Calculated properties

| compound | space group | method | magnetization M [μB per atom] |
|---|---|---|---|
| hexagonal ScIn3O6 | #191 | r2SCAN | 0.00 |
| monoclinic Sr2Sc2O5 | #14 | r2SCAN | 0.00 |
| La2FeRhO6 | P21/c | r²SCAN+U | 0.00 |
| tetragonal Be3In2O4 | #113 | r2SCAN | 0.00 |